First-principles data

## NaCl-type barium oxide
PBEsol results
atomic volume: 20.7 Å3/atom

## Lu2ZnC (P63/mmc)
HSE06 results
remark: doubtful: it relaxed to a cell whose proportions differ from the given one's by over 8%
atomic volume: 20.3 Å3/atom